DFT results

r²SCAN gives a neutral As-on-Zn antisite in FrZnAs (P63/mmc) (24-atom cell, from the pure elements) an energy of formation of 1.16 eV.
GGA-PBEsol predicts that VIrCoAl (F-43m) has a frequency of the lowest Γ-point optical mode (negative values denote imaginary frequencies) of 183.2 cm-1.
rev-vdW-DF2 predicts that Mo3VTeSSe6 (Pm) has a volume per atom of 20.7 Å3/atom.
GGA-PBEsol gives a Mn-for-Ta substitution in L21 TaCo2Al (1/8 substitution) a mean density of states in a window of roughly ±0.4 eV centred on E_F of 0.530 states/eV per atom, a spin polarization near E_F of 12.65 %, a net magnetic moment of the simulation cell (spin only) of 17.79 μB and a largest single-site spin moment (m_max) of 3.249 μB.
evGW0@r2SCAN gives the (100) surface of NaLiTe (P4/nmm) (9.0 Å thick) a calculated minimum direct energy gap of 4.229 eV.
r²SCAN gives the (110) surface of CaIrO3 (Cmcm) (9.0 Å film) (remark: doubtful: it includes the strain energy of another functional's geometry) a surface energy per unit area of 1.80 J m-2.
HISS gives the (11-20) surface of Mg2Zn3SSe4 (R3m) (6.0 Å film) a calculated minimum direct energy gap of 3.714 eV.
DFT-LDA gives the (010) surface of SbAlTe3 (P2_1/m) (6.1 Å thick) a conduction band minimum below the vacuum level of 4.64 eV.
GGA-PBEsol gives the (001) surface of RaAg2SiSe4 (I222) (12.5 Å thick) a VBM depth below vacuum of 4.73 eV.
PET-OMat-S (machine-learned potential) predicts that Y7Ni2TeSe (Imm2) has a bulk elastic modulus of 60 GPa.
HSE gives Sn substituting for Ge (site 3 of 3) in BaGe2 (Pnma) (1 in 32) a lattice constant a of 9.209 Å, a b of 6.861 Å, a lattice parameter c of 11.70 Å, a mean dopant–neighbour distance over the 3 closest atoms of 2.712 Å and a lattice volume change on a per-atom basis of 0.803 %.
r²SCAN gives anticotunnite magnesium silicide a lattice constant a of 6.997 Å, a b of 4.196 Å and a lattice parameter c of 7.990 Å.